First-principles data

Cu4SrBaO6 (C2/m)
functional: r2SCAN
average bond length from Sr to its 8 closest atoms: 2.683 Å
average bond length from Ba to its 8 closest atoms: 2.747 Å

BeSrBaAs2 (Cm)
functional: r2SCAN
average bond length from Sr to its 8 closest atoms: 3.258 Å
average bond length from Ba to its 8 closest atoms: 3.352 Å